compound; symmetry; case; theory; remark; result
monoclinic ZrO2; #14; substitutional C impurity at the O site neighboring a substitutional Mg impurity at the Zr site, charge 0, spin 1, on the O site with 3 Zr at a mean 2.09 Å, about C1 symmetry, nucleus: Mg with 6 O at 2.00 to 2.34 Å and 1 C at 2.40 Å, part of the defect, 2.4 Å from the atom with the most spin; HSE; the sign means little, as η is near 1; "e²qQ/h for ²⁵Mg -3.81 MHz; quadrupolar asymmetry parameter ηQ 0.99"
4H-SiC; -; substitutional Mg impurity at the Si site neighboring a Si-on-C antisite defect, 4H polytype, charge -1, spin 1/2, on the quasi-cubic site of C and the quasi-cubic site of Si, about C3v symmetry, nucleus: Mg with 4 C at 2.03 to 2.41 Å and 4 Si at 2.40 to 2.64 Å, part of the defect, 2.4 Å from the atom with the most spin; r2SCAN on HSE06 geometries; -; "e²qQ/h for ²⁵Mg 19.8 MHz; site spin magnetisation (Voronoi-cell integration) 0.078 electrons"
corundum (Al2O3); -; substitutional Mg impurity at the Al site neighboring a substitutional Y impurity at the Al site, charge +1, spin 1, about C1 symmetry, nucleus: Mg with 5 O at 1.88 to 2.41 Å, part of the defect, 2.51 Å from the atom with the most spin; HSE; -; "e²qQ/h for ²⁵Mg 16.2 MHz; quadrupolar asymmetry parameter ηQ 0.35; site spin magnetisation (Voronoi-cell integration) -0.001 electrons; site-projected net spin of s character (PAW sphere) -0.002 electrons; PAW-sphere p spin population of the atom -0.002 electrons"
h-BN; -; substitutional Mg impurity at the B site neighboring a N-on-B antisite defect, at the measured lattice, charge 0, spin 1/2, about C1 symmetry, nucleus: Mg with 4 N at 1.88 to 2.20 Å, part of the defect, 2.83 Å from the atom with the most spin; DD-PBE0 on HSE06 geometries; -; "e²qQ/h for ²⁵Mg 8.59 MHz; site spin magnetisation (Voronoi-cell integration) 0.012 electrons"
MgO; #225; substitutional Na impurity at the Mg site neighboring an O vacancy, charge 0, spin 1/2, about C4v symmetry, nucleus: Mg with 5 O at 2.03 to 2.09 Å, with the most spin; r2SCAN on HSE06 geometries; -; "e²qQ/h for ²⁵Mg 4.77 MHz; site spin magnetisation (Voronoi-cell integration) 0.154 electrons"